Computed values

SnC [P6_3mc], shear strain of +3% between the [1-100] and [11-20] directions by PET-OMat-S (machine-learned potential) → total energy per atom referenced to zero strain 4.105 meV atom⁻¹, stress in shear 2.664 GPa
ZrReSe3Te [P3m1], under 6 GPa by DFT-LDA → DOS near E_F (about ±0.2 eV) 0.743 states/eV per atom
rock-salt CaSe [Fm-3m], under 0.5 GPa by DFT (PBE) → calculated direct band gap 2.982 eV [measured: CaSe (NaCl structure, Fm-3m) at ambient pressure: smallest direct gap = 4.9 eV (2 K, at X)]
CdZnTe2 [R3m], -1% biaxial strain in the (0001) plane by DFT (PBE) → hole eff. mass (directional harmonic avg.) 0.159 m0, total energy per atom referenced to zero strain 1.617 meV atom⁻¹, half-trace of the in-plane stress tensor (compression negative) -0.776 GPa
h-BN [P6_3/mmc], (0001) biaxial strain, ε = -2% by rev-vdW-DF2 → lattice parameter along the a axis 2.461 Å, length of lattice vector c 6.564 Å, D_calc 2.393 g/cm³, mean NN distance 1.421 Å, shortest center-to-vertex distance in the B coordination polyhedron 1.421 Å, maximum first-shell bond length around boron 1.421 Å [measured: unstrained BN (hexagonal (h-BN), P63/mmc): a = 2.5, c = 6.66 Å; unstrained BN (hexagonal, P63/mmc): density = 2.27 g/cm³ (ceramic, sintered)]
InV2CoH6 [Amm2] by DFT (PBE) → DOS near E_F (about ±0.2 eV) 0.447 states/eV per atom
HfNiSi [F-43m], +1.5% uniaxial strain along [001] by RPBE → calculated direct band gap 1.199 eV
GeSi5N8 [R-3m], -0.75% biaxial strain in the (0001) plane by DFT (PBEsol) → static k value 13.0
WReSe4 [P-6m2] by vdW-DF-cx (remark: doubtful: it includes the strain energy of another functional's geometry) → E_form -0.25 eV per atom
ZrSiGe2 [Pmm2] by DFT (PBEsol) → lowest zone-center optical phonon frequency (negative if imaginary) -82.09 1/cm
L10 AuCu [P4/mmm], -0.5% biaxial strain in the (001) plane by DFT (PBEsol) (remark: doubtful) → Fermi velocity averaged over the Fermi surface 9.703 10⁵ m/s, total energy per atom referenced to zero strain 0.354 meV atom⁻¹
NbBi2O6 [Pbca] by SevenNet-l3i5 (machine-learned potential) → E_form -1.64 eV per atom
Ge2SiN4 [Cc], +1.2% shear strain between [100] and [010] by DFT (PBE) (remark: doubtful) → hole eff. mass (directional harmonic avg.) 1.430 m0
NaSr2SiBr [P4mm], cell parameters taken from NaSr2SiI by DFT (PBEsol) → DOS near E_F (about ±0.2 eV) 0.179 states/eV per atom
Y2BiO2 [I4/mmm] by r2SCAN meta-GGA (remark: doubtful) → DOS near E_F (about ±0.2 eV) 0.116 states/eV per atom
Cs5RbBr6 [P2/m], cell parameters taken from Cs5RbI6 by WC (remark: doubtful) → hole eff. mass (directional harmonic avg.) 1.562 m0